Crystal, Case, Theory, Remark, ⁷¹Ga QCC (C_Q) [MHz]
a-InGaZnO4 (cooling rate 270 K/ps), "Ga atom (bonded to 4 O; 3.45 Å from the defect) at an O vacancy (charge +2; the missing O was bonded to 2 In and 1 Ga; nearest metals Ga at 2.1 Å, In at 2.4 Å, In at 2.8 Å, Ga at 3.5 Å and In at 3.8 Å)", HSE06 on r2SCAN geometries, such values missed their lab check; a learned potential made the glass; includes a lasting rearrangement of the glass, 20.7